First-principles data

Calculations on AlHf6As2 [P-62m] with HISS yield a density of electronic states g(E) within roughly 0.4 eV on either side of the Fermi level of 0.239 states/eV per atom.
With optB88-vdW, we obtain for HfTi2CN2 [P-3m1] a density of electronic states g(E) within roughly 0.4 eV on either side of the Fermi level of 0.343 states/eV per atom.
Calculations on NiCoLa2N [P4/mmm] with r2SCAN meta-GGA yield a density of electronic states g(E) within roughly 0.4 eV on either side of the Fermi level of 0.601 states/eV per atom.
Calculations on a neutral Sn-on-In antisite (site 5 of 5) in In12GaSn3 [P4/mmm] (32-atom cell) with DFT (PBEsol) (remark: doubtful) yield a density of electronic states g(E) within roughly 0.4 eV on either side of the Fermi level of 0.494 states/eV per atom.
With rVV10, we obtain for a neutral molybdenum vacancy defect (VMo) (site 1 of 3) in Mo3TaS7Te [P3m1] (36-atom supercell) a density of electronic states g(E) within roughly 0.4 eV on either side of the Fermi level of 0.366 states/eV per atom.
Calculations on Cr substituting for Mo in TaWMoP3 [P-6m2] (1 in 6) with r2SCAN meta-GGA yield a density of electronic states g(E) within roughly 0.4 eV on either side of the Fermi level of 0.427 states/eV per atom.
With HSE06 hybrid DFT, we obtain for neutral hydrogen at an interstitial site (H_i) in Zr4GeP2 [P21/m] (28-atom supercell) a density of electronic states g(E) within roughly 0.4 eV on either side of the Fermi level of 0.350 states/eV per atom.
Calculations on Co4La2Ge3As [P4mm] with DFT-LDA yield a density of electronic states g(E) within roughly 0.4 eV on either side of the Fermi level of 0.764 states/eV per atom, a spin polarization near the Fermi level of 3.88 % and a maximum local spin moment of 0.795 μ_B.
Calculations on beryllium at the nickel position (BeNi) in L12 SnNi3 (sublattice concentration 1/24) with r2SCAN meta-GGA yield a density of electronic states g(E) within roughly 0.4 eV on either side of the Fermi level of 0.531 states/eV per atom.
Calculations on indium at the germanium position (InGe) in Pd2CeGe2 [I4/mmm] (doped with 25% indium) with PBEsol+SOC yield a density of electronic states g(E) within roughly 0.4 eV on either side of the Fermi level of 1.952 states/eV per atom, a net spin magnetization integrated over the cell of 1.352 μ_B, a maximum local spin moment of 0.620 μ_B and a maximum magnitude of the site-projected orbital moment of 0.661 μ_B.
Calculations on tantalum at the niobium position (TaNb) (site 1 of 3) in Nb3Zr3C2N4 [P4mm] (sublattice concentration 1/12) with r2SCAN meta-GGA yield a density of electronic states g(E) within roughly 0.4 eV on either side of the Fermi level of 0.341 states/eV per atom.
Calculations on sulfur at the oxygen position (SO) (next to 1 Ir) in IrLa2O5 [I-4] (sublattice concentration 1/20) with r2SCAN meta-GGA yield a density of electronic states g(E) within roughly 0.4 eV on either side of the Fermi level of 0.191 states/eV per atom, a net spin magnetization integrated over the cell of 0.000 μ_B and a maximum local spin moment of 1.264 μ_B.